Computed values

When single W atom on freestanding 1T-TiS₂ monolayer with two S vacancies at nearest sites on opposite faces (at the transition state for passing through) is calculated with r²SCAN+rVV10, the distance from the sheet's mid-plane is 0.45 angstrom, the electrons lost by W according to Bader charge analysis is 0.51 e, the minimum W–S separation is 2.27 angstrom, the minimum W–Ti separation is 2.52 angstrom and the sheet deformation energy is 1.96 eV.
We ran r²SCAN+rVV10 on single Ti atom on a freestanding hexagonal-phase SiO₂ bilayer, pristine (at the transition state for passing through) and found that its distance from the sheet's mid-plane is 1.20 angstrom, its electrons lost by Ti according to Bader charge analysis is 0.47 e, its Hirshfeld atomic spin moment, Ti is 2.94 μ_B, its M_tot is 4 μ_B, its minimum Ti–O separation is 2.61 angstrom and its minimum Ti–Si separation is 3.00 angstrom.
When single Ti atom on freestanding 1T-ZrS₂ monolayer with two S vacancies at nearest sites on opposite faces (at the transition state for passing through) is calculated with r²SCAN+rVV10, the distance from the sheet's mid-plane is 0.11 angstrom, the electrons lost by Ti according to Bader charge analysis is 1.07 e, the minimum Ti–S separation is 2.39 angstrom, the minimum Ti–Zr separation is 2.97 angstrom and the sheet deformation energy is 1.56 eV.
When one Nb atom on free-standing pristine monolayer 1H-MoTe2 (where it lands) is calculated with r²SCAN+rVV10 (remark: this method missed its lab check), the distance from the sheet's mid-plane is 3.26 angstrom.
When isolated palladium atom on a free-standing hexagonal BN monolayer with a divacancy (at the transition state for passing through) is calculated with r²SCAN+rVV10, the distance from the sheet's mid-plane is 0.00 angstrom, the electrons lost by Pd according to Bader charge analysis is 0.15 e, the Hirshfeld atomic spin moment, Pd is 0.62 μ_B, the M_tot is 2 μ_B, the minimum Pd–N separation is 2.02 angstrom and the minimum Pd–B separation is 2.05 angstrom.
When Ti adatom on free-standing DV-graphene (at the transition state for passing through) is calculated with r²SCAN+rVV10, the distance from the sheet's mid-plane is 0.12 angstrom, the electrons lost by Ti according to Bader charge analysis is 1.94 e, the Hirshfeld atomic spin moment, Ti is 0.00 μ_B, the M_tot is 0 μ_B, the minimum Ti–C separation is 1.92 angstrom and the sheet deformation energy is 3.31 eV.
When one Nb atom on unsupported monolayer h-BN with a hole formed by removing one N and its three neighbours, its 6 rim atoms each bonded to one H (at the transition state for passing through) is calculated with r²SCAN+rVV10, the distance from the sheet's mid-plane is 1.87 angstrom, the electrons lost by Nb according to Bader charge analysis is 0.45 e, the Hirshfeld atomic spin moment, Nb is 2.67 μ_B, the M_tot is 3 μ_B, the minimum Nb–H separation is 1.90 angstrom and the minimum Nb–N separation is 2.25 angstrom.
We ran r²SCAN+rVV10 on one Li atom on free-standing pristine monolayer 1H-WSe2, at 4% biaxial tension (where it lands) (remark: this method missed its lab check) and found that its distance from the sheet's mid-plane is 3.07 angstrom.
We ran r²SCAN+rVV10 on single Al atom on freestanding pristine monolayer 1T-TiS₂ (where it lands) (remark: this method missed its lab check) and found that its distance from the sheet's mid-plane is 2.53 angstrom.
When single Ti atom on defective monolayer h-BN (free-standing, single B vacancy) (at the transition state for passing through) is calculated with r²SCAN+rVV10, the distance from the sheet's mid-plane is 0.35 angstrom, the electrons lost by Ti according to Bader charge analysis is 1.68 e, the Hirshfeld atomic spin moment, Ti is 0.87 μ_B, the M_tot is 1 μ_B, the minimum Ti–N separation is 1.83 angstrom and the sheet deformation energy is 1.18 eV.
We ran r²SCAN+rVV10 on single K atom on free-standing monolayer 1H-WS₂ with a V_WS6 vacancy complex (one W and its six S neighbours missing) (where it lands) (remark: this method missed its lab check) and found that its distance from the sheet's mid-plane is 2.46 angstrom.
When single V atom on freestanding pristine graphene (at the transition state for passing through) is calculated with r²SCAN+rVV10, the distance from the sheet's mid-plane is 0.24 angstrom, the electrons lost by V according to Bader charge analysis is 1.53 e, the Hirshfeld atomic spin moment, V is 1.32 μ_B, the M_tot is 1 μ_B, the minimum V–C separation is 1.89 angstrom and the sheet deformation energy is 13.05 eV.
We ran r²SCAN+rVV10 on one Na atom on free-standing pristine monolayer 1H-MoS2, at 4% biaxial tension (at the transition state for passing through) and found that its distance from the sheet's mid-plane is 0.00 angstrom, its electrons lost by Na according to Bader charge analysis is 0.80 e, its Hirshfeld atomic spin moment, Na is 0.01 μ_B, its M_tot is 1 μ_B, its minimum Na–Mo separation is 2.41 angstrom and its minimum Na–S separation is 2.44 angstrom.
We ran r²SCAN+rVV10 on a single Cu atom on unsupported pristine monolayer hexagonal BN at 2% equibiaxial tensile strain (at the transition state for passing through) and found that its distance from the sheet's mid-plane is 0.07 angstrom, its electrons lost by Cu according to Bader charge analysis is 0.48 e, its Hirshfeld atomic spin moment, Cu is 0.22 μ_B, its M_tot is 1 μ_B, its minimum Cu–N separation is 1.83 angstrom and its minimum Cu–B separation is 1.86 angstrom.
We ran r²SCAN+rVV10 on single Ta atom on freestanding pristine monolayer 1T-PtS₂ (at the transition state for passing through) and found that its distance from the sheet's mid-plane is 0.57 angstrom, its electrons lost by Ta according to Bader charge analysis is 2.05 e, its Hirshfeld atomic spin moment, Ta is 0.02 μ_B, its M_tot is 1 μ_B, its minimum Ta–S separation is 2.34 angstrom and its minimum Ta–Pt separation is 2.49 angstrom.
When single Sr atom on freestanding pristine monolayer 1T-SnS₂ (at its deepest site) is calculated with r²SCAN+rVV10, the distance from the sheet's mid-plane is 0.70 angstrom, the electrons lost by Sr according to Bader charge analysis is 1.50 e, the Hirshfeld atomic spin moment, Sr is 0.00 μ_B, the M_tot is 0 μ_B and the minimum Sr–S separation is 2.77 angstrom.
We ran rev-vdW-DF2 on single Cd atom on freestanding pristine monolayer TaS₂ in the 1H phase (at the transition state for passing through) and found that its distance from the sheet's mid-plane is 0.66 angstrom, its electrons lost by Cd according to Bader charge analysis is 0.62 e, its Hirshfeld atomic spin moment, Cd is 0.00 μ_B, its M_tot is 0 μ_B, its minimum Cd–S separation is 2.37 angstrom and its minimum Cd–Ta separation is 2.86 angstrom.
When Fe/1H-TaS₂ free-standing monolayer with one S2 double vacancy, both S atoms of a column removed (one Fe atom) (where it lands) is calculated with rev-vdW-DF2 (remark: the same calculation in r2SCAN+rVV10 missed its lab check), the distance from the sheet's mid-plane is 1.13 angstrom.
When single Ir atom on freestanding pristine monolayer TaS₂ in the 1H phase (where it lands) is calculated with rev-vdW-DF2 (remark: the same calculation in r2SCAN+rVV10 missed its lab check), the distance from the sheet's mid-plane is 1.67 angstrom.
We ran r²SCAN+rVV10 on one Au atom on defect-free freestanding single-layer GaSe (where it lands) (remark: this method missed its lab check) and found that its distance from the sheet's mid-plane is 4.25 angstrom.
We ran r²SCAN+rVV10 on single Pb atom on freestanding 1T-PtS₂ monolayer with two S vacancies at nearest sites on opposite faces (where it lands) (remark: this method missed its lab check) and found that its distance from the sheet's mid-plane is 2.13 angstrom.
We ran r²SCAN+rVV10 on one W atom adsorbed on 4% biaxially tensile-strained free-standing pristine graphene (where it lands) (remark: this method missed its lab check) and found that its distance from the sheet's mid-plane is 2.25 angstrom.
When single Ir atom on freestanding pristine monolayer 1T-ZrS₂ (where it lands) is calculated with r²SCAN+rVV10 (remark: this method missed its lab check), the distance from the sheet's mid-plane is 1.94 angstrom.
When free-standing pristine h-BN monolayer with one Ag adatom (at the transition state for passing through) is calculated with r²SCAN+rVV10, the distance from the sheet's mid-plane is 0.18 angstrom, the electrons lost by Ag according to Bader charge analysis is 0.35 e, the Hirshfeld atomic spin moment, Ag is 0.21 μ_B, the M_tot is 1 μ_B, the minimum Ag–N separation is 2.02 angstrom and the minimum Ag–B separation is 2.05 angstrom.
When one Li atom on suspended graphene with a C mono-vacancy under 4% tensile biaxial strain (at the transition state for passing through) is calculated with r²SCAN+rVV10, the distance from the sheet's mid-plane is 0.00 angstrom, the electrons lost by Li according to Bader charge analysis is 0.83 e, the Hirshfeld atomic spin moment, Li is 0.16 μ_B, the M_tot is 3 μ_B, the minimum Li–C separation is 1.78 angstrom and the sheet deformation energy is 0.52 eV.
We ran r²SCAN+rVV10 on single Pb atom on freestanding pristine monolayer 1T-PtSe₂ (at its deepest site) and found that its distance from the sheet's mid-plane is 2.72 angstrom, its electrons lost by Pb according to Bader charge analysis is 0.82 e, its Hirshfeld atomic spin moment, Pb is 0.00 μ_B, its M_tot is 0 μ_B, its minimum Pb–Se separation is 2.76 angstrom and its minimum Pb–Pt separation is 2.83 angstrom.
We ran r²SCAN+rVV10 on single Ir atom on freestanding pristine monolayer 1T-PtSe₂ (where it lands) (remark: this method missed its lab check) and found that its distance from the sheet's mid-plane is 1.62 angstrom.
When isolated gallium atom on a free-standing hexagonal BN monolayer with a divacancy (where it lands) is calculated with r²SCAN+rVV10 (remark: this method missed its lab check), the distance from the sheet's mid-plane is 0.01 angstrom.
When single Mo atom on freestanding graphene with an alternating N/O-substituted divacancy of 4 rim atoms (at its deepest site) is calculated with r²SCAN+rVV10 (remark: a lower state that displaces an atom of the sheet isn't counted), the distance from the sheet's mid-plane is 0.18 angstrom, the electrons lost by Mo according to Bader charge analysis is 1.66 e, the Hirshfeld atomic spin moment, Mo is 1.81 μ_B, the M_tot is 2 μ_B, the minimum Mo–O separation is 1.98 angstrom and the minimum Mo–C separation is 2.01 angstrom.
When one Pd atom on free-standing graphene with a trivacancy (where it lands) is calculated with r²SCAN+rVV10 (remark: this method missed its lab check), the distance from the sheet's mid-plane is 0.01 angstrom.
When one Mn atom on free-standing nanoporous graphene with a H-terminated one-ring pore (6 C atoms removed, 6 rim atoms each bonded to one H) (at the transition state for passing through) is calculated with r²SCAN+rVV10, the distance from the sheet's mid-plane is 0.58 angstrom, the electrons lost by Mn according to Bader charge analysis is 0.91 e, the Hirshfeld atomic spin moment, Mn is 3.38 μ_B, the M_tot is 3 μ_B, the minimum Mn–H separation is 1.62 angstrom and the minimum Mn–C separation is 1.94 angstrom.
When Ir/1H-MoS₂ free-standing monolayer with one S2 double vacancy, both S atoms of a column removed (one Ir atom) (where it lands) is calculated with r²SCAN+rVV10 (remark: this method missed its lab check), the distance from the sheet's mid-plane is 1.79 angstrom.